## amorphous Si₃N₄ with 4.3 NH₂ and 4.3 NH per 100 Å² versus amorphous SiO₂ with 4.1 OH per 100 Å², initial uptake of HfCl4 after the inhibitor (dimethylamino)trimethylsilane (100 Pa; a layer with a one-molecule gap in each cell wherever it stays), precursor at 10 Pa
transition-state theory on ωB97M-V//r²SCAN+rVV10 (no better than guessing on published processes) results
remark: r2SCAN+rVV10 missed its lab check on sticking probabilities; first steps on ideal surfaces, not a film's selectivity; one patch of a glass that a learned potential made; the slab has a lower form; this approach missed its lab check on selectivity; uptake on Si3N4 may be too high; uptake on SiO2 may be too high
lg of the rate of uptake on Si₃N₄ divided by the rate of uptake on SiO₂, T = 150 °C: 1.3
lg of the rate of uptake on Si₃N₄ divided by the rate of uptake on SiO₂, T = 250 °C: 1.9